Simulation summary

r2SCAN on r2SCAN+rVV10 geometries predicts that an F atom (in F5W; bonded to W, and to Hf of the surface; F-W 1.98 Å, F-surface Hf 2.17 Å) of the adsorbed product of the step WF6 → WF5* + F* on clean m-HfO2(-111) (θ = 0.76 nm⁻²) (remark: the product may have lower forms) has a F Bader charge (ground state) of -0.68 e, a Bader charge on core-ionised F, counting the hole's positive charge of 0.00 e and a gain in QTAIM electron population of the adsorbate due to the core hole (exaggerates the charge transfer) of 0.28.